DFT results

Compound  Case  Functional  Remark  ΔE_rem (minimum over sites found, any ligands supplied by the surface) [eV]
Si(100)-(2×1), with one H on each dimer atom, after replacing 1.7 H per nm² by Cl  removal of one surface atom as SiCl(g), 1.18 nm² cell  rev-vdW-DF2//r2SCAN+rVV10  not checked against measurements; an upper bound  5.78